Compound  Symmetry  System  Functional  Remark  Result
(100)-oriented AgScTe2 surface  P-42_1m  film thickness 13.4 Å  HSE06 hybrid DFT  -  ionization energy 5.72 eV
(001)-oriented PoY surface  Fm-3m  film thickness 9.4 Å  r²SCAN+rVV10  doubtful  work function 2.86 eV
MAX-phase CGaNb2  -  -  r²SCAN+D3(BJ)  -  density of states within about 0.4 eV of the Fermi level 0.374 states/eV per atom
Ir3Pt  R-3m  (11-20) surface, 4.1 Å film  DFT-LDA  -  work function 4.82 eV
Ag4Al5  P-1  (010) surface, 8.5 Å film  r2SCAN meta-GGA  -  mean distance to the nearest neighbour 2.695 Å; distance between the film's outermost nuclei 7.570 Å; shortest distance between two atoms 2.659 Å
C3Hf4N3Zr2  Pmm2  neutral v_Zr (site 2 of 2), 24-atom cell, chemical potentials of the pure elements  GGA-PBEsol  -  formation energy 5.21 eV
Cd4Hg3MgS8  P3m1  Zn_Hg (site 3 of 3), 1 of 9 replaced  r2SCAN meta-GGA  -  lattice constant a 4.141 Å; lattice constant c 26.94 Å; mean distance from the doped site to its 4 nearest neighbours 2.361 Å; change in volume per atom -1.189 %
CoHf2Ir2NiZr2  P-4m2  -  HSE06 hybrid DFT  -  calculated band gap 0.00 eV
(10-11)-oriented Mn3Sb2 surface  R-3m  film thickness 13.4 Å  GGA-PBEsol  doubtful  net magnetic moment 0.58 μB/atom
Ni2VZn  P4/mmm  -  mBEEF  doubtful: it includes the strain energy of another functional's geometry  formation energy -0.24 eV/atom
Al16Rh7Ti6  Fm-3m  Cd_Al (9-fold site), 1 of 16 replaced  MACE-MPA-0 (machine-learned potential)  -  substitution energy 1.89 eV
N4Ti3Zr  I4/mmm  O_N (next to 4 Ti and 2 Zr), 1 of 16 replaced  DFT-LDA  doubtful: it includes the strain energy of another functional's geometry  substitution energy -1.73 eV